{"compound": "Co4AlSe8", "space_group": "F-43m", "method": "r2SCAN", "plasma energy [eV]": 1.28, "Fermi-surface rms average of vF [×10⁵ m/s]": 1.18, "bulk resistivity × electron mean free path [×10⁻¹⁶ Ω m²]": 38.5}
{"compound": "HfNiRhIn", "space_group": "F-43m", "method": "r2SCAN", "plasma energy [eV]": 3.07, "Fermi-surface rms average of vF [×10⁵ m/s]": 3.73, "bulk resistivity × electron mean free path [×10⁻¹⁶ Ω m²]": 20.7}
{"compound": "YAu2Zn4", "space_group": "Cmmm", "method": "r2SCAN", "plasma energy [eV]": 6.44, "Fermi-surface rms average of vF [×10⁵ m/s]": 8.81, "bulk resistivity × electron mean free path [×10⁻¹⁶ Ω m²]": 11.2, "smallest intraband plasma frequency [eV]": 4.77, "largest intraband plasma frequency [eV]": 7.15, "resistivity scaling figure of merit ρλ for the best axis [×10⁻¹⁶ Ω m²]": 9.25}
{"compound": "Pd8Ag2Al", "space_group": "C2/m", "method": "r2SCAN", "plasma energy [eV]": 4.10, "Fermi-surface rms average of vF [×10⁵ m/s]": 3.50, "bulk resistivity × electron mean free path [×10⁻¹⁶ Ω m²]": 13.6, "smallest intraband plasma frequency [eV]": 3.54, "largest intraband plasma frequency [eV]": 4.55, "resistivity scaling figure of merit ρλ for the best axis [×10⁻¹⁶ Ω m²]": 11.9}